Calculations on Sr4N2ClI (R-3m) with HSE06 yield a calculated lowest direct band-gap energy E$_{dir}$ of 2.922 eV.
With PET-OMat-S (machine-learned potential), we obtain for Te (P3121) (-1% uniaxial strain along [0001]) a lowest q = 0 optical phonon frequency ν$_{opt}$ (minus sign if imaginary) of 75.82 cm^-1.
Calculations on BaCdIn$_3$ (I-4m2, tetragonal) (-2% strain applied along the [100] axis) with PBEsol yield an atomic volume of 28.0 A^3/atom.
Calculations on CaAuC2 (Amm2) with vdW-DF3-opt1 yield an atomic volume of 14.6 A^3/atom.